First-principles data

[r²SCAN] Cs3P2Br9 (space group P-3m1) (remark: doubtful): conduction-band effective mass = 0.39 m_e